Simulation summary

compound; space group; system; theory; remark; result
AlN; -; Si_N center, total spin moment of 0 μB in the +5 charge state and 1 μB in the +4 charge state, with a metastable structure in the +4 charge state; DD-r2SCAN; "the same atoms are lower as another defect; it has rearranged away from the named sites; one charge is never the lowest (negative U); an unsure charge correction; the carrier changes its orbital on the way; one vibration describes it poorly; such barriers missed their lab check, and real ones can be far lower"; "Marcus capture barrier (electron capture at charge +5) 0.71 eV; classical capture barrier from the configuration-coordinate curves (hole capture at charge +4) 0.04 eV; Marcus capture barrier (hole capture at charge +4) 0.05 eV"
OH-terminated monoclinic HfO₂(001) (7.6 bridging OH nm⁻²); -; "band of the Hf-Cl stretch of Cl bonded to two Hf (mixed with the skeletal bend at Hf bonded to Cl and six O; one mode per cell) at the reacting site after the step O-H* + HfCl4 → O-HfCl3* + HCl, 1.1 nm² surface cell"; PBEsol; "not checked against measurements; the product may have lower forms; less sure, as it couples to atoms that were held; rough, from few k-points"; infrared intensity (per cell, summed over both in-plane directions) 140 km/mol
halite-type AlN with ytterbium replacing 33.3% of the host cations; -; fully relaxed, single Al₃₂Yb₁₆N₄₈ SQS; r2SCAN+rVV10; not checked against measurements; lattice constant a 4.356 Å
Si; -; Cᵢ–Hᵢ center, charge 0, C1 symmetry, local vibrational mode: the 7th highest of 7, mostly of atoms other than the defect's H and C; r2SCAN; -; isotope shift of the harmonic wavenumber (¹³C in place of ¹²C at the defect's C) -1.3 cm-1
substitutional Mo at the Pt site 4.0 Å below the Si-terminated PtSi(011) surface; -; lattice parameters b < a < c; r2SCAN+rVV10 on rescaled rev-vdW-DF2 geometries; the same calculation in rev-vdW-DF2 missed its lab check on pure metals; substitution energy (Mo taken from solid Mo, Pt returned to solid Pt) 0.94 eV
Ti(OMe)4 adsorbed on α-cristobalite SiO2(101) with 4.9 single silanols per nm²; -; coverage 0.61 per nm², intact; ωB97M-V//r2SCAN+rVV10; "the same calculation in r2SCAN+rVV10 missed its lab check; counts from the monomer, though the vapour can be largely dimers"; adsorption energy (negative if bound) -1.19 eV
dissociation of adsorbed Ru(CH₂C(CH)CH₂) into Ru* and CH₂C(CH)CH₂* on Ru(101̄5); -; -; rev-vdW-DF2; the barrier may be too low, as DFT didn't follow the whole path; "Ru-C distance in the transition state (breaking bond) 2.65 Å; magnitude of the transition state's imaginary frequency (rigid slab) 147 cm-1; net Bader charge on the adsorbate in the transition state -0.66 e; zero-point correction to the forward barrier -0.06 eV"
freestanding ZnO thin film with (0001) orientation and 6 cation layers derived from the wurtzite structure (P63mc); -; (2×2) cell, Cl⁻(ads) on the + face, H⁺(ads) on the − face, 2 of each per 36 Å²; r2SCAN+rVV10; not checked against measurements; "surface energy (mean of both faces, relative to the crystal and free HCl at 0 K) 0.25 J/m²; energy relative to the bulk wurtzite (P63mc) phase and free HCl at 0 K 47.5 meV per cation"
β-Si3N4(0001) with 6.0 NH2 and 6.0 NH per nm²; -; "reaction N-Hf(NEtMe)3* + NH3 → N-Hf(NH2)(NEtMe)2* + HNEtMe (co-reactant's ligand exchange; following N-H* + Hf(NEtMe)4 → N-Hf(NEtMe)3* + HNEtMe; the grafted Hf is bonded to one NH and one NH2 of the surface), 1.50 nm² cell"; r2SCAN+rVV10; this method missed its lab check on barriers; "activation barrier (from the adsorbed state) 0.97 eV; transition-state energy (relative to the separated reactants) 0.26 eV; reverse barrier (from the adsorbed products) 0.30 eV"
the gas-phase ion-pair formation e⁻ + Mo(EtCp)(CO)2 → Mo(EtCp)(CO)⁻ + CO⁺ + e⁻; -; -; PBE0-D3(BJ)//ωB97X-D3(BJ); "not checked against measurements; a ground state's spin is unsure"; thermochemical threshold energy at 0 K 15.43 eV
Ta_Co defect 4.1 Å beneath the Al/Co-terminated (110) surface of CoAl; -; -; rev-vdW-DF2; "this method missed its lab check on pure metals; run without spin, though it may be magnetic"; substitution energy (Ta taken from solid Ta, Co returned to ferromagnetic solid Co) 2.85 eV
YRh₂B₂C; I4/mmm, #139; r2SCAN-optimized geometry; HSE06; -; "product ρλ of resistivity and mean free path (constant mean free path, along a) 14.4 ×10⁻¹⁶ Ω m²; product ρλ of resistivity and mean free path (constant mean free path, along c) 16.1 ×10⁻¹⁶ Ω m²; product ρλ of resistivity and mean free path (constant mean free path, from the conductivity's mean over directions) 14.9 ×10⁻¹⁶ Ω m²"